Computed values

Task: estimate the r²SCAN result for Al1 Cu1 Mg2 Se4 in Pmn2_1, No. 31 (temperature: 300).
Answer: lattice thermal conductivity in its best direction at 300 K by the Boltzmann equation in r2SCAN 4.99 W/(m K), mean lattice thermal conductivity with one isotope of each element at 300 K by the Boltzmann equation in r2SCAN 4.53 W/(m K), share of the heat-carrying phonons' scattering that is by four-phonon collisions at 300 K by the Boltzmann equation in r2SCAN 15.7 %, free path beyond which half of the heat is carried at 300 K by the Boltzmann equation in r2SCAN 110.3 nm, lattice thermal conductivity along a at 300 K by the Boltzmann equation in r2SCAN 4.19 W/(m K) and lattice thermal conductivity along b at 300 K by the Boltzmann equation in r2SCAN 4.22 W/(m K)

Task: estimate the BSE on r²SCAN result for xenotime HoPO4.
Answer: linear dichroism of the O K edge 1.25 Mb and depth of the O K edge's first peak under the conduction band by the Bethe-Salpeter equation 0.5 eV

Q: What does r²SCAN give for the (107) facet of Nb2 Pd9 Zr1 in I4/mmm, No. 139?
A: The work function is 4.10 eV.

Q: What does rev-vdW-DF2 give for Ba2 Cu1 O3 in Immm, No. 71?
A: The net moment is 0.00 μB/atom.

Task: estimate the HSE06 result for Bi1 K1 O2 in C2/c, No. 15.
Answer: calculated least direct gap 2.87 eV, calculated band gap with spin-orbit coupling 2.83 eV, density 5.90 g/cm³ and energy above competing phases -37 meV/atom

Q: What does r²SCAN give for Ba1 Ga2 Ge1 S6 in P1, No. 1?
A: The volume is 23.7 Å³/atom.

Q: What does r²SCAN give for Mn3 Pd1 in P-4m2, No. 115?
A: The net moment is 0.00 μB/atom.

Task: estimate the r²SCAN result for the (001) facet of Mg1 Pd3 Sn1 in C2/c, No. 15.
Answer: work function 4.47 eV

Task: estimate the r²SCAN+rVV10 result for the (10-14) facet of K1 La1 Te2 in R-3m, No. 166.
Answer: surface energy 0.40 J/m2

Q: What does G0W0 from r²SCAN, with spin-orbit coupling where it matters, at 300 K give for Al2 Ge1 N4 Zn1 in I-42m, No. 121?
A: The density-of-states mass of the electrons by G0W0 is 0.28 mₑ.

Q: What does r²SCAN give for K4 O6 Os1 in R-3c, No. 167?
A: The energy of formation is -1.57 eV/atom.

Q: What does r²SCAN give for Gd4 S3 Si1 in R-3m, No. 166?
A: The shear modulus is 51 GPa and the Young's modulus is 126 GPa.